Computed values

We ran DFT-r2SCAN on AuCoO2 (P63/mmc) and found that its density is 10.92 g/cm³, its mean distance to the nearest neighbour is 1.960 Å, its lattice constant a is 2.883 Å, its lattice constant c is 12.17 Å and its mean distance from the O site to its 4 nearest neighbours is 1.960 Å.
We ran DFT-PBEsol on Cd2Sn3O8 (C2/m, #12) and found that its shear modulus (Hill average) is 35.71 GPa, its Young's modulus (Hill average) is 96.84 GPa, its Poisson's ratio (Hill average) is 0.356, its longitudinal speed of sound in a polycrystal is 4.902 km/s and its transverse speed of sound in a polycrystal is 2.319 km/s.
When SnSiS2Se2 (C2, #5) is calculated with PET-OMAD-S (machine-learned potential) (remark: without LO-TO splitting), the highest zone-center phonon frequency is 518 cm⁻¹.
We ran SevenNet-l3i5 (machine-learned potential) on Lu2S (P63mc, #186) and found that its shear modulus (Hill average) is 33.22 GPa, its Young's modulus (Hill average) is 85.72 GPa, its elastic constant C11 is 106.5 GPa, its elastic constant C12 is 38.36 GPa, its elastic constant C13 is 55.40 GPa and its elastic constant C33 is 103.2 GPa.
We ran DD-r²SCANH on SnBiTe3 (R-3, #148) and found that its calculated smallest direct gap is 0.669 eV.
When Ti5Ge (Cmmm, #65) (lattice fixed to that of Ti5Sn) is calculated with DFT-PBEsol, the density of states within about 0.2 eV of the Fermi level is 1.300 states/eV per atom.
When MgAl2O4 spinel (Fd-3m, #227) (+1% [110] uniaxial strain) is calculated with DFT-PBEsol, the energy relative to the unstrained cell is 0.761 meV/atom and the uniaxial stress, positive in tension is 2.553 GPa.
When VNi (P21/m, #11) (+0.8% [010] uniaxial strain) is calculated with DFT-PBEsol, the lowest optical phonon at the zone centre (negative if imaginary) is 128.1 cm⁻¹.
When BeMgSn2P4 (I-42m, #121) (lattice fixed to that of BeMgSn2As4) is calculated with DFT-r2SCAN, the lowest optical phonon at the zone centre (negative if imaginary) is 95.02 cm⁻¹.
When PdPtF6 (R-3, #148) (-0.5% [0001] uniaxial strain) is calculated with DFT-r2SCAN, the density of states within about 0.2 eV of the Fermi level is 1.102 states/eV per atom.
When ordered Ag2Te0.75Se0.25 (P1, #1) is calculated with DFT-r2SCAN, the mean distance from Se to its 6 nearest neighbours is 2.747 Å.
When LiZn2GaSe4 (I-42m) is calculated with DFT-HSE06, the volume is 23.2 Å³ per atom.